Simulation summary

Formula & Space group & Case & Theory & Result & experimental value \\
\hline
KNaFeF4 & Amm2 & - & PBEsol & net magnetic moment 0.00 μB/atom & - \\
PdAuSn$_8$ & #21 & +1.6% biaxial strain parallel to (010) & PBEsol & density of states within about 0.2 eV of the Fermi level 0.381 states/eV per atom; mean in-plane stress, positive in tension 1.626 GPa & - \\
wurtzite cadmium selenide & #186 & - & PBEsol & lattice constant a 4.308 Å; lattice constant c 7.031 Å; density 5.625 g/cm³; mean distance to the nearest neighbour 2.636 Å; shortest distance from Cd to its first shell of neighbours 2.636 Å; longest distance from Cd to its first shell of neighbours 2.642 Å & a = 4.3, c = 7.01 Å (wurtzite, 300 K), density 5.66 g/cm³ (cadmoselite, wurtzite type, X-ray density) \\
NbTiO4 & Pc & - & PBEsol & calculated band gap 0.00 eV & - \\